Mn1 Pd1 Sb1 (space group I-4m2)
functional: PBEsol
remark: not the ground state
formation energy: -0.12 eV per atom

Mo1 Re1 Se4 (space group P-6m2)
functional: LDA
remark: doubtful: it includes the strain energy of another functional's geometry
formation energy: -0.34 eV per atom

Sb2GaAs3 (space group Imm2)
functional: PBEsol
formation energy: 0.01 eV per atom

Ge2 Hf1 Zr1 (space group Immm)
functional: PET-OMat-S (machine-learned potential)
formation energy: -0.54 eV per atom